1. TaGeSi (C2), (001) surface, 13.3 Å film: DFT (PBEsol) surface energy 2.25 J/m²
2. AlInO$_{3}$ (P6$_{3}$/mmc), neutral In$_{\mathrm{Al}}$, 30-atom cell, from the pure elements: DFT (PBEsol) defect formation energy 3.88 eV
3. MnBi (P63/mmc), (10-10) surface, 7.5 Å film: DFT (PBE) surface energy 0.63 J/m²
4. AlAsIn$_{5}$N$_{4}$P (Cm): PET-MAD-S 1.6 (machine-learned potential) energy of formation -0.22 eV per atom
5. PtS$_{2}$Se$_{2}$Sn (P3m1): rev-vdW-DF2 theoretical gap between filled and empty levels 0.074 eV
6. ordered In$_{0.5}$Al$_{0.5}$P$_{0.5}$As$_{0.5}$ (R3m), (11-20) surface, 8.1 Å film: r²SCAN+rVV10 ionization potential 5.59 eV
7. Hg₃SSeTe (P3m1, No. 156), (112̄0) slab, slab thickness = 4.5 Å: DFT (PBE) electron affinity 4.16 eV
8. SSeSn (Imma): DFT (PBEsol) volume 24.8 Å³ per atom